First-principles data

[r2SCAN's bands and phonons, by Fröhlich's formula] zinc-blende BAs: Fröhlich polaron coupling constant for the carrier type with stronger coupling, using phonons from r2SCAN = 0.0
[r2SCAN's bands and phonons, by Fröhlich's formula] tetragonal ordered MgSe0.5S0.5 (P-4m2): Fröhlich polaron coupling constant for the carrier type with stronger coupling, using phonons from r2SCAN = 1.9